crystal, space group, functional, result
cubic MnRhTe, #216, r²SCAN, mean atomic volume 19 Å³/atom
tetragonal CaIr4Si2, #136, r²SCAN, Ir 5d electron count per atom (filled states) 8.1; DOS-weighted average of E − E_F over occupied Ir 5d states -3.34 eV; Si 3p electron count per atom (filled states) 2.9; DOS-weighted average of E − E_F over occupied Si 3p states -4.38 eV
Gd4IrIn, F-43m, r²SCAN, G 28.5 GPa; modulus of elasticity 74.6 GPa; Poisson's ratio ν 0.31; crystal density 9.52 g cm⁻³; bulk modulus B 64.9 GPa; universal anisotropy index A^U 0.04
rhombohedral LuNb3(PO4)6, #146, r²SCAN, calculated minimum vertical gap between the valence and conduction bands 3.45 eV